DFT results

* beta-Si₃N₄ (P6₃/m), Ge at the Si position: r2SCAN with HSE06 band edges highest stable charge 0.00 e, lowest stable charge -2 e